Compound  Space group  Method  Result
B3 aluminum arsenide  -  r2SCAN meta-GGA  Debye-averaged speed of sound 3.85 km/s; max. P-wave velocity V_P over all directions 6.45 km/s; slowest speed of sound in any crystal direction 2.88 km/s; characteristic acoustic impedance of the polycrystalline material 22.4 MRayl; Cahill–Watson–Pohl κ_L,min at room temperature 0.80 W/mK
SnBeAg2Se4  I-4  r2SCAN+rVV10  net magnetization 0.0 μ_B/atom